Computed values

We ran r2SCAN on Hf6IrGa2 in P-62m and found that its field gradient Vzz (Ga) is 9.94 ×10²¹ V/m², its field gradient's asymmetry (Ga) is 0.00, its quadrupole coupling size (Ga) is 41.1 MHz and its highest NQR line (Ga) is 20.5 MHz. When Hf4BiAsP2 in P-6m2 is calculated with r2SCAN, the field gradient Vzz (Bi) is -8.85 ×10²¹ V/m², the field gradient's asymmetry (Bi) is 0.00, the quadrupole coupling size (Bi) is 90.3 MHz, the highest NQR line (Bi) is 15.0 MHz, the field gradient Vzz (As) is -1.57 ×10²¹ V/m² and the field gradient's asymmetry (As) is 0.00. When Cs6Au5I in C2/m is calculated with r2SCAN, the field gradient Vzz (I) is -0.36 ×10²¹ V/m², the field gradient's asymmetry (I) is 0.11, the quadrupole coupling size (I) is 6.01 MHz and the highest NQR line (I) is 1.80 MHz. When Pt5Cu2 in No. 15 is calculated with r2SCAN, the field gradient Vzz (Cu) is -0.99 ×10²¹ V/m², the field gradient's asymmetry (Cu) is 0.36, the quadrupole coupling size (Cu) is 5.28 MHz and the highest NQR line (Cu) is 2.70 MHz.